Relaxed structures from a DFT study of these cases:
- In on Si's site with added H near the interface of Si3N4 on Si(001)
- In on Si's site near the interface of Si3N4 on Si(001)

They can include metastable forms and reference structures, such as a clean host or a free molecule. Learned potentials proposed many of the starting structures, and made any amorphous part.

A periodic cell (H18InN72Si162, charge +1), relaxed in r2SCAN:
253
Lattice="11.5491 0 0 0 11.5491 0 0.5542 0.4135 28.1478" pbc="T T T"
N 6.864 3.532 0.026
N 11.407 5.033 0.082
Si 6.572 8.956 0.055
N 6.567 10.644 0.123
H 0.118 5.994 0.269
N 4.044 3.937 0.459
N 4.167 0.232 0.569
Si 9.723 0.466 0.795
Si 9.934 4.562 0.982
Si 9.728 8.47 0.977
Si 2.486 3.466 1.143
Si 5.645 3.804 1.213
Si 2.56 11.527 1.238
Si 2.818 7.736 1.319
Si 5.654 11.425 1.412
Si 5.212 7.842 1.546
Si 9.975 2.376 2.218
Si 2.131 5.673 2.332
Si 9.777 6.397 2.373
Si 5.888 5.815 2.501
Si 9.636 10.217 2.477
Si 5.998 1.927 2.579
Si 2.171 9.648 2.57
Si 2.273 1.814 2.705
Si 5.718 9.69 2.926
Si 8.041 2.176 3.723
Si 0.195 6.067 3.689
Si 0.208 2.161 3.787
Si 7.875 6.062 3.76
Si 0.107 9.903 3.755
Si 3.969 5.782 3.878
Si 7.827 9.867 3.943
Si 4.151 1.943 4.056
Si 3.843 9.748 4.216
Si 0.189 4.126 5.102
Si 7.932 4.097 5.11
Si 0.181 7.943 5.117
Si 0.17 0.237 5.19
Si 7.896 0.285 5.222
Si 7.85 7.902 5.221
Si 4.049 3.943 5.296
Si 3.953 7.712 5.305
Si 4.007 0.134 5.492
Si 9.832 4.085 6.505
Si 9.817 7.88 6.506
Si 9.812 0.197 6.594
Si 2.066 4.051 6.557
Si 6.023 4.052 6.553
Si 2.026 7.863 6.598
Si 5.931 7.855 6.584
Si 2.015 0.217 6.686
Si 6.015 0.202 6.682
Si 9.815 2.177 7.901
Si 2.057 5.955 7.949
Si 5.969 5.955 7.949
Si 9.819 5.994 7.9
Si 9.812 9.766 7.917
Si 2.039 2.173 7.977
Si 5.979 2.168 7.97
Si 2.07 9.778 7.966
Si 5.973 9.767 7.964
Si 4.009 2.179 9.283
Si 7.914 2.178 9.301
Si 11.685 2.18 9.336
Si 4.01 5.982 9.279
Si 7.903 5.996 9.279
Si 11.703 5.978 9.31
Si 7.899 9.734 9.307
Si 11.71 9.746 9.328
Si 4.02 9.79 9.3
Si 7.923 0.18 10.541
Si 4.017 0.209 10.579
Si 11.695 0.18 10.578
Si 3.998 4.095 10.669
Si 7.905 4.124 10.669
Si 11.697 4.115 10.704
Si 7.87 7.839 10.745
Si 4.014 7.866 10.704
Si 11.732 7.838 10.754
Si 5.992 0.215 11.845
Si 2.072 0.215 11.901
Si 9.798 11.683 11.947
Si 5.948 4.162 11.984
Si 9.797 4.088 12.078
Si 2.083 4.154 12.05
Si 9.797 7.792 12.11
Si 2.131 7.867 12.144
Si 5.906 7.859 12.12
Si 6.088 2.166 13.129
Si 1.97 2.156 13.215
Si 9.808 2.07 13.252
Si 9.795 9.773 13.341
Si 2.075 9.911 13.339
Si 5.977 9.919 13.282
Si 5.877 5.929 13.585
Si 9.799 5.918 13.594
Si 2.136 5.954 13.632
Si 7.894 2.015 14.517
In 4.064 2.022 14.57
Si 11.687 2.024 14.583
Si 4.048 10.143 14.59
Si 7.868 9.746 14.671
Si 11.701 9.792 14.709
Si 7.81 5.843 14.926
Si 11.752 5.927 15
Si 4.021 6.008 15.188
Si 7.854 11.718 15.92
Si 4.122 8.325 15.99
Si 11.643 11.731 16.02
Si 7.839 3.728 16.07
Si 11.712 3.78 16.095
Si 7.775 7.867 16.137
Si 11.821 7.988 16.239
Si 4.033 0.275 16.352
H 9.598 9.799 17.155
Si 9.684 0.671 17.3
Si 9.779 3.141 17.294
Si 9.73 8.309 17.317
Si 2.323 8.69 17.396
Si 1.957 11.769 17.45
Si 3.972 4.23 17.456
Si 5.936 8.536 17.47
Si 6.092 11.658 17.456
Si 6.201 3.165 17.703
Si 1.738 3.263 17.791
N 6.175 10.096 18.245
N 2.059 10.224 18.295
N 6.363 1.515 18.502
N 1.565 1.611 18.532
N 2.744 7.408 18.527
N 5.634 7.334 18.698
H 6.391 6.673 18.848
N 9.792 3.981 18.892
H 11.561 7.163 18.889
H 6.943 10.041 18.929
N 6.692 4.317 18.969
N 1.269 4.521 18.951
N 4.001 5.018 19.252
Si 4.157 6.841 19.368
Si 9.901 11.151 19.436
Si 1.328 7.317 19.531
N 11.1 9.882 19.481
Si 9.794 8.704 19.629
Si 8.245 4.053 19.716
Si 11.289 4.234 19.789
Si 1.21 10.131 19.825
Si 0.744 1.344 20.104
N 8.715 10.065 20.137
Si 5.404 4.243 20.177
N 10.633 0.854 20.29
Si 6.456 1.65 20.254
Si 2.395 4.86 20.266
H 10.013 1.63 20.497
N 1.617 8.702 20.548
N 7.836 2.612 20.663
N 5.115 2.665 20.69
N 0.498 2.92 20.682
N 1.726 6.31 20.807
N 1.566 11.511 20.844
H 4.027 10.282 20.858
N 9.285 7.749 21
H 6.146 8.681 21.014
N 8.393 5.042 21.124
N 4.125 7.103 21.127
N 10.946 5.063 21.292
N 6.007 0.533 21.522
H 6.518 5.778 21.539
Si 2.561 7.702 21.526
N 5.762 5.107 21.601
Si 8.347 9.202 21.628
Si 9.597 6.15 21.712
N 3.115 4.351 21.759
N 6.62 9.185 21.762
N 3.995 10.379 21.876
Si 8.312 3.583 22.037
Si 11.254 3.489 22.076
Si 4.895 1.763 22.163
Si 4.283 5.682 22.202
Si 2.658 11.45 22.242
Si 5.706 10.545 22.313
N 3.179 1.556 22.352
N 9.796 2.776 22.413
H 11.602 8.78 22.521
Si 2.519 3.086 22.825
H 11.038 11.56 22.805
N 11.32 7.963 23.051
N 2.434 8.06 23.112
N 0.841 3.037 23.225
N 8.977 9.528 23.244
N 9.309 6.409 23.441
N 7.995 3.799 23.738
N 5.455 2.018 23.809
N 2.116 10.82 23.814
N 10.91 11.513 23.815
N 8.236 0.932 23.86
Si 9.114 2.401 23.934
N 4.24 5.933 23.895
Si 1.119 7.417 23.935
Si 9.835 8.076 23.85
N 6.064 10.807 24.011
N 1.378 5.772 24.067
H 4.463 7.912 24.238
Si 9.246 11.072 24.189
N 3.115 3.525 24.344
Si 2.687 9.229 24.326
Si 6.602 0.866 24.447
H 0.621 5.257 24.511
Si 8.406 5.32 24.504
Si 2.842 5.191 24.738
N 4.322 8.81 24.69
Si 11.996 2.734 24.849
Si 0.818 11.53 24.78
N 7.058 6.299 24.889
Si 5.512 5.637 25.017
N 10.292 2.499 25.093
Si 4.486 2.788 25.064
N 1.421 8.417 25.327
Si 5.574 9.757 25.303
N 1.316 1.479 25.528
N 10.114 8.393 25.566
N 5.251 4.136 25.782
N 11.962 4.085 25.894
N 8.826 10.833 25.862
N 9.132 4.88 26.027
N 6.588 1.003 26.185
N 11.913 10.704 26.15
N 3.938 1.729 26.306
Si 10.325 3.72 26.266
N 6.994 8.838 26.285
Si 11.683 9.028 26.274
Si 6.777 7.076 26.449
Si 8.833 9.222 26.365
N 2.826 5.331 26.472
N 4.752 10.575 26.522
N 5.199 6.517 26.559
Si 2.322 1.715 26.941
Si 5.048 0.631 27
H 4.052 10.034 27.011
Si 8.016 11.94 27.034
Si 4.453 5.059 27.066
Si 1.427 4.576 27.156
H 10.302 3.259 27.651
Si 8.593 5.083 27.694
N 7.799 6.583 27.692
Si 12.012 11.076 27.83
N 9.049 1.339 27.891
N 2.068 3.183 27.932
H 2.996 8.337 28.035
N 11.617 9.245 28.036
N 2.051 11.885 27.994
H 7.758 2.978 28.121
H 8.385 7.314 28.085
N 8.852 9.001 28.072

A periodic cell (H18InN72Si162, charge -1), relaxed in r2SCAN:
253
Lattice="11.5491 0 0 0 11.5491 0 0.5542 0.4135 28.1478" pbc="T T T"
N 6.865 3.531 0.029
Si 6.565 8.952 0.044
N 11.402 5.03 0.093
N 6.562 10.64 0.124
H 0.116 5.989 0.284
N 4.042 3.93 0.467
N 4.162 0.229 0.573
Si 9.717 0.463 0.801
Si 9.924 4.561 0.981
Si 9.72 8.472 0.975
Si 2.483 3.46 1.147
Si 5.644 3.798 1.215
Si 2.554 11.522 1.238
Si 2.816 7.727 1.322
Si 5.65 11.418 1.413
Si 5.211 7.835 1.542
Si 9.968 2.372 2.221
Si 2.128 5.664 2.337
Si 9.77 6.394 2.374
Si 5.885 5.809 2.502
Si 9.631 10.211 2.482
Si 5.994 1.919 2.58
Si 2.168 9.64 2.571
Si 2.269 1.806 2.707
Si 5.714 9.681 2.925
Si 8.036 2.165 3.727
Si 0.189 6.056 3.692
Si 0.203 2.151 3.789
Si 7.871 6.051 3.764
Si 0.104 9.891 3.759
Si 3.967 5.772 3.883
Si 7.821 9.855 3.947
Si 4.147 1.932 4.058
Si 3.84 9.737 4.218
Si 0.185 4.113 5.107
Si 7.927 4.084 5.115
Si 0.177 7.93 5.122
Si 0.167 0.225 5.193
Si 7.891 0.272 5.226
Si 7.845 7.889 5.225
Si 4.046 3.931 5.301
Si 3.95 7.701 5.311
Si 4.005 0.123 5.495
Si 9.828 4.065 6.51
Si 9.811 7.862 6.51
Si 9.81 0.179 6.596
Si 2.062 4.035 6.564
Si 6.019 4.035 6.562
Si 2.022 7.848 6.605
Si 5.929 7.839 6.592
Si 2.013 0.203 6.69
Si 6.012 0.187 6.687
Si 9.812 2.155 7.907
Si 9.815 5.973 7.904
Si 9.807 9.749 7.919
Si 5.977 2.15 7.981
Si 2.037 2.156 7.987
Si 2.054 5.939 7.958
Si 5.967 5.938 7.958
Si 2.067 9.764 7.972
Si 5.971 9.752 7.972
Si 4.007 2.157 9.296
Si 7.914 2.154 9.311
Si 11.681 2.155 9.345
Si 4.008 5.958 9.289
Si 7.904 5.971 9.288
Si 11.697 5.953 9.316
Si 7.899 9.721 9.315
Si 11.702 9.728 9.329
Si 4.018 9.772 9.306
Si 4.016 0.184 10.591
Si 7.912 0.16 10.565
Si 11.695 11.702 10.59
Si 3.998 4.072 10.685
Si 7.9 4.097 10.681
Si 11.701 4.089 10.713
Si 4.015 7.846 10.707
Si 7.871 7.821 10.744
Si 11.73 7.819 10.752
Si 2.068 0.186 11.912
Si 5.985 0.202 11.872
Si 5.95 4.104 12.004
Si 9.798 11.672 11.962
Si 2.08 4.093 12.066
Si 9.798 4.071 12.085
Si 2.124 7.829 12.141
Si 5.915 7.826 12.118
Si 9.797 7.785 12.114
Si 2.037 2.093 13.241
Si 5.998 2.12 13.186
Si 9.807 2.059 13.273
Si 2.081 9.868 13.335
Si 5.971 9.882 13.28
Si 9.797 9.762 13.36
Si 2.156 5.917 13.619
Si 5.872 5.897 13.575
Si 9.805 5.914 13.596
Si 7.866 2.019 14.507
Si 11.716 2.024 14.574
Si 4.049 10.052 14.594
Si 7.86 9.745 14.681
Si 11.713 9.785 14.72
In 4.038 2.275 14.755
Si 7.81 5.839 14.922
Si 11.768 5.92 14.992
Si 4.031 5.929 15.179
Si 7.836 11.73 15.924
Si 4.129 8.246 15.977
Si 11.664 11.736 16.023
Si 7.854 3.732 16.075
Si 11.737 3.781 16.098
Si 7.769 7.864 16.147
Si 4.03 11.759 16.214
Si 11.849 7.978 16.25
Si 3.997 3.913 16.696
H 9.614 9.785 17.145
Si 9.686 0.677 17.274
Si 9.8 3.156 17.276
Si 9.742 8.294 17.307
Si 2.367 8.692 17.412
Si 6.033 11.681 17.422
Si 2.014 11.778 17.422
Si 5.918 8.541 17.484
Si 6.152 3.242 17.658
Si 1.836 3.332 17.751
N 6.147 10.121 18.229
N 2.086 10.239 18.296
N 1.643 1.646 18.498
N 6.282 1.558 18.468
N 2.775 7.449 18.577
H 6.364 6.634 18.774
N 5.665 7.374 18.755
N 9.815 3.998 18.878
H 11.586 7.188 18.926
H 6.919 10.072 18.906
N 6.669 4.35 18.967
N 1.339 4.542 18.965
Si 4.187 6.85 19.426
Si 9.922 11.156 19.397
N 4.03 5.121 19.48
N 11.12 9.887 19.467
Si 1.358 7.341 19.564
Si 9.817 8.71 19.617
Si 8.241 4.068 19.678
Si 11.338 4.252 19.767
Si 1.23 10.148 19.817
Si 0.787 1.371 20.049
N 8.741 10.076 20.127
N 10.67 0.872 20.222
Si 6.425 1.693 20.217
Si 5.391 4.318 20.205
Si 2.477 4.906 20.282
H 10.051 1.662 20.368
N 7.838 2.617 20.623
N 1.622 8.738 20.587
N 5.121 2.72 20.716
N 0.507 2.924 20.666
N 1.753 6.342 20.844
N 1.582 11.539 20.83
H 4.002 10.249 20.88
N 9.301 7.761 20.999
H 6.144 8.687 21.023
N 8.405 5.047 21.099
N 4.167 7.191 21.207
N 10.961 5.069 21.282
N 5.998 0.567 21.511
Si 2.587 7.733 21.549
H 6.526 5.811 21.628
Si 8.354 9.218 21.604
N 5.796 5.113 21.691
Si 9.603 6.149 21.69
N 6.627 9.219 21.746
N 3.096 4.381 21.832
N 3.993 10.399 21.891
Si 11.256 3.486 22.05
Si 8.309 3.586 22
Si 4.894 1.802 22.159
Si 4.293 5.714 22.221
Si 2.657 11.478 22.235
Si 5.707 10.577 22.291
N 3.18 1.579 22.372
N 9.793 2.775 22.393
H 11.603 8.744 22.468
Si 2.512 3.11 22.843
H 11.033 11.572 22.803
N 11.317 7.976 23.063
N 2.422 8.08 23.137
N 0.827 3.042 23.225
N 8.97 9.54 23.239
N 9.296 6.418 23.427
N 7.998 3.806 23.716
N 5.448 2.037 23.821
Si 9.824 8.085 23.834
N 2.107 10.841 23.818
N 10.899 11.524 23.814
N 8.229 0.943 23.862
Si 9.112 2.413 23.91
N 4.222 5.95 23.93
Si 1.112 7.434 23.947
N 6.058 10.824 24.005
N 1.361 5.791 24.104
H 4.443 7.925 24.249
Si 9.235 11.08 24.18
Si 2.677 9.251 24.331
Si 6.594 0.883 24.444
N 3.085 3.529 24.386
H 0.596 5.274 24.527
Si 8.397 5.325 24.482
N 4.31 8.822 24.706
Si 11.989 2.742 24.845
Si 2.83 5.204 24.753
Si 0.805 11.539 24.778
N 7.048 6.299 24.893
Si 5.5 5.639 25.025
N 10.282 2.507 25.082
Si 4.473 2.797 25.072
N 1.414 8.435 25.344
Si 5.567 9.772 25.289
N 1.299 1.485 25.538
N 10.104 8.396 25.561
N 5.245 4.138 25.798
N 11.951 4.082 25.909
N 8.817 10.837 25.858
N 9.12 4.884 26.016
N 6.584 1.01 26.19
N 11.889 10.716 26.152
N 3.931 1.73 26.316
Si 10.311 3.721 26.256
N 6.991 8.839 26.284
Si 11.668 9.038 26.27
Si 6.775 7.075 26.449
Si 8.826 9.225 26.357
N 2.819 5.339 26.495
N 4.76 10.58 26.527
N 5.2 6.518 26.579
Si 2.312 1.716 26.941
Si 5.045 0.636 27.002
H 4.048 10.038 26.999
Si 8.009 11.939 27.032
Si 4.447 5.062 27.076
Si 1.421 4.575 27.164
H 10.265 3.258 27.64
Si 8.589 5.084 27.684
N 7.799 6.585 27.693
Si 12.002 11.08 27.829
N 9.04 1.331 27.9
N 2.062 3.18 27.94
H 2.99 8.325 28.039
N 11.608 9.251 28.036
N 2.044 11.883 27.995
H 7.759 2.977 28.12
H 8.391 7.314 28.079
N 8.847 9.003 28.068

A periodic cell (H18InN72Si162, net moment 1 μB), relaxed in r2SCAN:
253
Lattice="11.5491 0 0 0 11.5491 0 0.5542 0.4135 28.1478" pbc="T T T"
N 6.864 3.53 0.027
Si 6.564 8.951 0.04
N 11.405 5.027 0.097
N 6.562 10.639 0.125
H 0.107 5.993 0.272
N 4.04 3.929 0.467
N 4.16 0.226 0.574
Si 9.717 0.459 0.797
Si 9.924 4.557 0.978
Si 9.719 8.47 0.97
Si 2.482 3.456 1.145
Si 5.643 3.795 1.212
Si 2.553 11.519 1.236
Si 2.813 7.723 1.319
Si 5.648 11.415 1.411
Si 5.209 7.832 1.538
Si 9.968 2.369 2.218
Si 2.126 5.66 2.336
Si 9.769 6.39 2.372
Si 5.883 5.806 2.5
Si 9.63 10.207 2.482
Si 5.995 1.915 2.576
Si 2.164 9.634 2.57
Si 2.268 1.803 2.705
Si 5.712 9.675 2.923
Si 8.036 2.16 3.722
Si 0.186 6.05 3.689
Si 0.202 2.145 3.785
Si 7.87 6.046 3.76
Si 0.1 9.884 3.757
Si 3.966 5.767 3.881
Si 7.819 9.85 3.943
Si 4.147 1.927 4.054
Si 3.838 9.732 4.215
Si 0.182 4.108 5.104
Si 7.926 4.078 5.109
Si 0.172 7.923 5.123
Si 0.164 0.221 5.189
Si 7.89 0.267 5.22
Si 7.844 7.884 5.222
Si 4.046 3.925 5.298
Si 3.949 7.695 5.309
Si 4.003 0.117 5.491
Si 9.825 4.058 6.506
Si 9.806 7.854 6.511
Si 9.807 0.173 6.59
Si 2.061 4.03 6.558
Si 6.02 4.029 6.555
Si 2.02 7.844 6.6
Si 5.929 7.834 6.588
Si 2.01 0.198 6.684
Si 6.011 0.18 6.68
Si 9.809 2.148 7.902
Si 9.808 5.962 7.905
Si 9.807 9.747 7.916
Si 5.975 2.142 7.972
Si 2.035 2.151 7.978
Si 2.052 5.933 7.951
Si 5.966 5.929 7.952
Si 5.972 9.746 7.965
Si 2.065 9.76 7.965
Si 7.91 2.143 9.306
Si 4.005 2.152 9.284
Si 11.679 2.152 9.336
Si 4.006 5.957 9.278
Si 7.895 5.957 9.291
Si 11.693 5.953 9.307
Si 7.9 9.709 9.308
Si 11.702 9.725 9.326
Si 4.018 9.762 9.294
Si 4.016 0.176 10.572
Si 11.697 0.156 10.585
Si 7.92 11.697 10.554
Si 3.991 4.069 10.667
Si 7.889 4.074 10.686
Si 11.69 4.088 10.698
Si 4.014 7.841 10.699
Si 7.871 7.811 10.738
Si 11.729 7.818 10.746
Si 2.078 0.183 11.903
Si 5.983 11.719 11.853
Si 2.071 4.115 12.044
Si 5.926 4.093 12.008
Si 9.8 11.664 11.961
Si 9.793 4.069 12.084
Si 2.124 7.832 12.131
Si 5.915 7.811 12.106
Si 9.797 7.779 12.108
Si 2.032 2.114 13.2
Si 6.003 2.082 13.157
Si 9.808 2.054 13.264
Si 2.083 9.87 13.329
Si 5.981 9.859 13.272
Si 9.801 9.755 13.355
Si 2.15 5.925 13.612
Si 5.87 5.891 13.574
Si 9.802 5.912 13.592
Si 7.856 2.009 14.517
Si 11.73 2.03 14.578
Si 4.056 10.049 14.58
Si 7.864 9.734 14.679
Si 11.718 9.781 14.715
In 4.028 2.284 14.753
Si 7.809 5.834 14.919
Si 11.766 5.923 14.987
Si 4.026 5.931 15.166
Si 7.85 11.716 15.922
Si 4.134 8.249 15.977
Si 11.664 11.736 16.011
Si 7.851 3.73 16.075
Si 11.732 3.791 16.096
Si 7.776 7.857 16.145
Si 11.849 7.979 16.247
Si 4.057 11.754 16.209
Si 3.986 3.915 16.709
H 9.611 9.784 17.134
Si 9.695 0.677 17.277
Si 9.799 3.157 17.277
Si 9.746 8.295 17.309
Si 2.368 8.69 17.407
Si 6.052 11.672 17.437
Si 2.012 11.79 17.42
Si 5.927 8.532 17.485
Si 6.157 3.233 17.664
Si 1.823 3.337 17.756
N 6.159 10.111 18.232
N 2.088 10.247 18.278
N 6.288 1.552 18.468
N 1.638 1.65 18.489
N 2.777 7.447 18.566
N 5.667 7.361 18.744
H 6.368 6.624 18.773
N 9.813 3.999 18.873
H 11.592 7.191 18.918
H 6.918 10.059 18.924
N 6.666 4.345 18.963
N 1.334 4.546 18.962
Si 4.188 6.844 19.422
Si 9.927 11.155 19.402
N 4.027 5.114 19.469
N 11.127 9.889 19.458
Si 1.361 7.342 19.559
Si 9.821 8.711 19.619
Si 8.239 4.069 19.68
Si 11.334 4.254 19.768
Si 1.237 10.152 19.812
Si 0.787 1.373 20.054
N 8.745 10.078 20.126
N 10.672 0.875 20.22
Si 6.428 1.69 20.225
Si 5.386 4.313 20.206
Si 2.475 4.906 20.283
H 10.051 1.66 20.384
N 7.84 2.618 20.621
N 1.635 8.742 20.572
N 5.12 2.715 20.712
N 0.509 2.928 20.663
N 1.754 6.345 20.839
N 1.589 11.541 20.821
H 4.007 10.255 20.877
N 9.3 7.761 20.993
H 6.134 8.666 21.043
N 8.404 5.047 21.096
N 4.169 7.188 21.2
N 10.96 5.07 21.28
N 6 0.565 21.512
Si 2.591 7.737 21.545
H 6.527 5.806 21.625
Si 8.353 9.216 21.605
N 5.794 5.111 21.687
Si 9.603 6.151 21.69
N 6.628 9.218 21.744
N 3.097 4.381 21.828
N 3.994 10.399 21.889
Si 8.31 3.587 22.001
Si 11.257 3.487 22.051
Si 4.894 1.8 22.161
Si 4.294 5.713 22.223
Si 2.66 11.477 22.237
Si 5.708 10.574 22.294
N 3.18 1.579 22.369
N 9.794 2.775 22.39
H 11.603 8.762 22.486
Si 2.513 3.11 22.843
H 11.032 11.57 22.803
N 11.316 7.974 23.057
N 2.421 8.081 23.131
N 0.829 3.041 23.223
N 8.972 9.54 23.236
N 9.296 6.418 23.425
N 7.999 3.806 23.714
N 5.449 2.036 23.82
Si 9.825 8.085 23.834
N 2.107 10.841 23.815
N 10.899 11.524 23.813
N 8.229 0.943 23.86
Si 9.113 2.412 23.909
N 4.223 5.951 23.928
Si 1.111 7.432 23.942
N 6.058 10.823 24.005
N 1.362 5.789 24.098
Si 9.235 11.08 24.179
H 4.441 7.921 24.253
Si 2.677 9.25 24.329
Si 6.594 0.882 24.445
N 3.087 3.529 24.384
H 0.597 5.274 24.524
Si 8.396 5.325 24.482
N 4.309 8.822 24.703
Si 11.989 2.742 24.845
Si 2.829 5.204 24.752
Si 0.805 11.539 24.777
N 7.048 6.3 24.891
Si 5.5 5.639 25.025
N 10.283 2.507 25.08
Si 4.473 2.796 25.072
N 1.413 8.433 25.339
Si 5.566 9.771 25.29
N 1.299 1.485 25.537
N 10.104 8.395 25.559
N 5.246 4.138 25.797
N 11.95 4.083 25.906
N 8.817 10.837 25.858
N 9.12 4.885 26.015
N 11.891 10.714 26.15
N 6.584 1.009 26.19
N 3.931 1.73 26.316
Si 10.311 3.722 26.254
N 6.99 8.839 26.285
Si 11.669 9.036 26.267
Si 6.775 7.075 26.448
Si 8.826 9.225 26.356
N 2.818 5.338 26.493
N 4.759 10.579 26.527
N 5.199 6.518 26.578
Si 2.312 1.716 26.94
Si 5.044 0.635 27.001
H 4.044 10.039 26.995
Si 8.008 11.938 27.031
Si 4.446 5.061 27.075
Si 1.42 4.574 27.162
H 10.265 3.26 27.64
Si 8.587 5.083 27.682
N 7.797 6.584 27.694
Si 12.003 11.076 27.827
N 9.04 1.33 27.901
N 2.06 3.179 27.94
H 2.985 8.321 28.037
N 11.609 9.248 28.034
N 2.043 11.882 27.995
H 7.757 2.975 28.116
H 8.392 7.313 28.077
N 8.847 9.002 28.066
